Crystal, Symmetry, Method, Result
ordered InAs0.2Sb0.8, "Imm2, No. 44", DFT-PBEsol, Hill shear modulus 21.56 GPa; Young's modulus (Voigt–Reuss–Hill average) 55.72 GPa; Voigt-Reuss-Hill Poisson ratio ν_VRH 0.292; calculated Vickers hardness (empirical relation) 3.255 GPa; v_L (polycrystal) 3.599 km/s; shear sound speed (polycrystalline) 1.950 km/s
PbHg2MgTeS3, "P1, No. 1", PET-MAD-S 1.6 (machine-learned potential), Hill shear modulus 10.25 GPa; Young's modulus (Voigt–Reuss–Hill average) 27.80 GPa; largest normal-mode wavenumber at the simulation cell's Brillouin-zone center 354.0 1/cm; Voigt-Reuss-Hill Poisson ratio ν_VRH 0.356; v_L (polycrystal) 2.701 km/s; shear sound speed (polycrystalline) 1.277 km/s
CdHgZnSe3, "Pmm2, No. 25", DFT-PBEsol, Hill shear modulus 18.18 GPa; Young's modulus (Voigt–Reuss–Hill average) 49.17 GPa; Voigt-Reuss-Hill Poisson ratio ν_VRH 0.352; v_L (polycrystal) 3.506 km/s; shear sound speed (polycrystalline) 1.674 km/s; Debye temperature (elastic) 188.6 K
K2AgAuH6, "I4/mmm, No. 139", PET-MAD-S 1.6 (machine-learned potential), Hill shear modulus 19.34 GPa; Young's modulus (Voigt–Reuss–Hill average) 45.47 GPa; elastic tensor component C11 50.13 GPa; elastic tensor component C12 12.69 GPa; elastic tensor component C13 7.96 GPa; elastic tensor component C33 52.81 GPa